{"formula": "Cd3ZnTe4", "sg": "P-43m", "xc": "r²SCAN+rVV10 and r²SCAN", "frequency of the most intense IR-active phonon [cm⁻¹]": 144, "infrared intensity I_IR of the strongest IR-active phonon [km/mol]": 499, "total infrared intensity [km/mol]": 1009, "highest infrared-active longitudinal optical mode frequency [cm⁻¹]": 182}
{"formula": "ScTaCo2Sb2", "sg": "Pmn21", "xc": "r2SCAN", "optical permittivity ε_opt": 17.1, "ε_ion": 8.43, "refractive index (RI)": 4.13, "optical birefringence": 0.003, "below-gap reflectance": 0.372, "electronic polarizability α_e [Å³ per formula unit]": 21.4}